Calculations on Rh3Ge (Pm-3m, No. 221) with DFT (LDA) yield an atomic volume of 13.4 Å3/atom. Calculations on P2TeO8 (Pnnm) (started as Pnnm) with PBE+D3(BJ) yield an atomic volume of 12.3 Å3/atom. With PET-MAD-S 1.6 (machine-learned potential), we obtain for Zn8S5Se3 (P3m1, No. 156) an atomic volume of 20.7 Å3/atom. Calculations on α-Sn (Fd-3m) with rev-vdW-DF2 yield a density of states N(E) averaged over approximately E_F ± 0.2 eV of 0.089 states/eV per atom, an isotropic shear modulus μ (Hill approximation) of 19.42 GPa, a Hill-averaged Young's modulus of 48.78 GPa, a C11 of 51.74 GPa, a C12 of 24.10 GPa and a C44 of 24.39 GPa. In the lab, it shows a C11 of 69 GPa (semiconducting form), a C12 of 29.3 GPa (semiconducting form) and a C44 of 36.2 GPa (semiconducting form). In the lab, Sn (tetragonal (white tin), I41/amd) shows a Young's modulus of 53 GPa. In the lab, Sn (tetragonal, I41/amd) shows a shear modulus of 18 GPa (298 K).